DFT results

| crystal | space group | theory | volume per atom [Å3/atom] |
|---|---|---|---|
| Mn3PdC | Pm-3m | r2SCAN | 12.7 |
| Ag2Cu3O6 | P-1 | r2SCAN | 12.3 |